Simulation summary

| Crystal | Symmetry | Case | Theory | Average P 2p3/2 binding energy in the initial-state approximation [eV] | Site-to-site spread (max − min) of P 2p3/2 binding energies in the initial-state approximation [eV] |
|---|---|---|---|---|---|
| B2AsP | Pmc21 | element: P | r2SCAN, initial state alone | 128.82 | 0.00 |